Simulation summary

| compound | case | method | remark | thermochemical threshold energy at 0 K [eV] |
|---|---|---|---|---|
| gas-phase dipolar dissociation e⁻ + C6F12O → CF3CFC(O)CF2CF3⁻ + CF3⁺ + e⁻ | parent molecule: perfluoro(2-methyl-3-pentanone) | r2SCAN-D4//ωB97X-D3(BJ) | not checked against measurements | 8.88 |